Computed values

Task: estimate the TASK result for interstitial O near the interface of amorphous Al2O3 on amorphous SiO2 (5.5 Å into the amorphous Al2O3 from interface 2, bonded to 1 O at charge +2, bonded to 2 Al at charge -2) (remark: one site in one model; a metastable level in HSE06; includes a wider rearrangement of the stack; the defect moves or rebonds away from this site; not converged with the cell's size; its depth differs with its charge; the same calculation in HSE06 missed its lab check).
Answer: (0/-1) charge transition level above the a-Al2O3 VBM 1.75 eV